{"compound": "Si2Se3S", "space_group": "I212121", "system": "(110) surface", "method": "r2SCAN+rVV10", "remark": "from the mean of two faces 0.3 eV apart", "E_vac − E_VBM (semilocal DFT) [eV]": 6.22, "semilocal electron affinity χ = E_vac − E_C [eV]": 4.22}
{"compound": "trigonal Ba6CaNi2W3O18", "space_group": "P-3m1, no. 164", "method": "hybrid DFT (HSE06)", "calculated smallest valence-to-conduction band separation at the same k-point [eV]": 4.19}
{"compound": "rhombohedral Ti9Cd2Tl2Al2C5", "space_group": "R3m, no. 160", "method": "r2SCAN+rVV10", "calculated density [g cm⁻³]": 6.60, "formation energy with respect to competing phases [meV per atom]": 29, "cohesion energy [eV per atom]": 5.57, "electronic density of states at the Fermi level N(E_F) [per eV per atom]": 0.32}
{"compound": "trigonal Cs2Pd9Pt4Rh2Te30", "space_group": "P-31m, no. 162", "method": "r2SCAN+rVV10", "E_form [eV per atom]": -0.43}
{"compound": "triclinic Ca2PbSnSi2O10", "space_group": "P-1, no. 2", "method": "hybrid DFT (HSE06)", "calculated E_gap [eV]": 4.02}
{"compound": "Zr8Ge2C7", "space_group": "P-3m1", "method": "DFT (r2SCAN)", "calculated density [g cm⁻³]": 6.67, "formation energy with respect to competing phases [meV per atom]": 57, "cohesion energy [eV per atom]": 7.15, "electronic density of states at the Fermi level N(E_F) [per eV per atom]": 0.26}
{"compound": "orthorhombic ordered TiGe0.5Si1.5", "space_group": "Amm2, no. 38", "system": "(001) surface plane", "method": "DFT (r2SCAN)", "γ_surf [J/m2]": 1.70}
{"compound": "Ba5O4", "space_group": "I4/m", "system": "(001) surface", "method": "DFT (r2SCAN)", "work function [eV]": 2.27}
{"compound": "Ca3LaH9", "space_group": "P-3m1", "method": "DFT (r2SCAN)", "magnetic moment per atom [μB per atom]": 0.00}
{"compound": "orthorhombic NiSb2", "space_group": "Pnnm, no. 58", "system": "(101) surface plane, without spin polarization", "method": "DFT (r2SCAN)", "work function [eV]": 4.75}
{"compound": "rhombohedral BiBO3", "space_group": "R-3c, no. 167", "method": "HSE06 with spin-orbit coupling", "difference between the direct and fundamental band gaps (HSE06+SOC) [eV]": 0.00, "spin–orbit lowering of the HSE06 gap E_g [eV]": 0.73}
{"compound": "monoclinic Na3SbO4", "space_group": "P2/c, no. 13", "method": "hybrid DFT (HSE06)", "calculated smallest valence-to-conduction band separation at the same k-point [eV]": 4.22, "calculated E_g (with SOC) [eV]": 4.22}
{"compound": "Mg5SeS4", "space_group": "R-3m", "system": "(01-18) surface", "method": "r2SCAN+rVV10", "γ_surf [J/m2]": 0.84}
{"compound": "orthorhombic VMo7Ge6Si10", "space_group": "Pmma, no. 51", "method": "DFT (r2SCAN)", "volume per atom [Å3/atom]": 13.9}
{"compound": "orthorhombic CuGa2Al(NH3)Se5", "space_group": "Pmn2_1, no. 31", "method": "rev-vdW-DF2", "E_form [eV per atom]": -0.50}
{"compound": "211 MAX phase Zr2AlC", "experiment": "density 5.3 g/cm³ (theoretical density from lattice parameters)", "method": "DFT (PBEsol)", "calculated density [g cm⁻³]": 5.41, "formation energy with respect to competing phases [meV per atom]": 22, "electronic density of states at the Fermi level N(E_F) [per eV per atom]": 0.31}
{"compound": "tetragonal Cr5C4", "space_group": "I4/m, no. 87", "method": "DFT (r2SCAN)", "shear modulus G [GPa]": 104, "Young's modulus [GPa]": 264}
{"compound": "monoclinic Mg2V2O7", "space_group": "C2/c, no. 15", "experiment": "Mg2V2O7 (phase not stated): formation enthalpy -2.6779 eV/atom (298 K)", "method": "DFT (r2SCAN)", "E_form [eV per atom]": -2.77}
{"compound": "orthorhombic CaLaGe3", "space_group": "Cmcm, no. 63", "method": "DFT (PBEsol)", "magnetic moment per atom [μB per atom]": 0.00}
{"compound": "rhombohedral Li2Mg2O3", "space_group": "R-3m, no. 166", "method": "hybrid DFT (HSE06)", "calculated E_gap [eV]": 6.66}
{"compound": "monoclinic ordered Hg0.8Cd0.2Te", "space_group": "P2_1, no. 4", "method": "DFT (PBEsol)", "E_form [eV per atom]": -0.16}
{"compound": "tetragonal TaMo2O6", "space_group": "P4_2/mnm, no. 136", "method": "DFT (r2SCAN)", "max. atomic moment [μB]": 1.00, "saturation magnetization [T]": 0.00, "lowest energy among non-FM spin configurations, referenced to FM [meV per magnetic atom]": -86}
{"compound": "orthorhombic LiNb2O4N", "space_group": "Cmcm, no. 63", "method": "DFT (r2SCAN)", "magnetic moment per atom [μB per atom]": 0.00}
{"compound": "Pb7MoS24", "space_group": "Pm", "method": "r2SCAN+rVV10", "remark": "the magnetic order is undecided", "magnetic moment per atom [μB per atom]": 0.06}